Simulation summary

silicon, Zn_{Si}–C_{Si} center, charge -1, spin 1/2, about Cs symmetry, nucleus: Si with 3 Si at 2.34 to 2.36 Å and 1 Zn at 2.42 Å, 3.78 Å from the atom with the most spin; HSE06 (remark: rough, as it's sensitive to the k-mesh; the isotropic part lacks core polarization); ²⁹Si a_iso 10.6 MHz; ²⁹Si dipolar hyperfine coupling T (A∥ = a_iso + 2T) -0.69 MHz